Simulation summary

According to PET-OMat-S (machine-learned potential), NaSbTe2 (#160) has a polycrystalline shear modulus in the Voigt-Reuss-Hill approximation of 11.66 GPa, an E_Hill of 30.94 GPa, an elastic constant C11 of 52.42 GPa, an elastic constant C12 of 20.02 GPa, an elastic constant C13 of 17.33 GPa and an elastic constant C33 of 53.12 GPa. At the rVV10 level, VTi2S3Se3 (P3m1) shows an E_form of -1.1 eV atom⁻¹. According to SevenNet-l3i5 (machine-learned potential), Mg4Al (Immm) (remark: without LO-TO splitting) has a highest phonon wavenumber at q = 0 (without LO–TO splitting) of 202 cm^-1. According to DFT-HSE06, BaSbAsO6 (#149) (at p = 4 GPa) has a lowest optical-branch frequency at the BZ center (negative for an imaginary mode) of 103.2 cm^-1. According to DFT-PBEsol, the barium magnesium oxide BaMgO2 (#129) (remark: without LO-TO splitting) has a highest phonon wavenumber at q = 0 (without LO–TO splitting) of 548 cm^-1. According to DFT (LDA), Co2FeZn (P4/mmm) has a magnetic moment of 1.3 μ_B/atom. At the DFT-PBEsol level, VHfMoC3 (P-3m1) shows a compression modulus of 307 GPa. At the rev-vdW-DF2 level, the scandium aluminum iron oxide Sc6AlFeO2 (#225) shows a D(E) averaged from about 0.4 eV below to about 0.4 eV above EF of 0.908 states/eV per atom, a spin polarization near EF of -23.15 % and a maximum atom-resolved spin moment of 2.514 Bohr magnetons.